Calculated properties

tetragonal RhAsO4 (space group I4_1md)
functional: r2SCAN meta-GGA
volume per atom: 10.0 Å^3/atom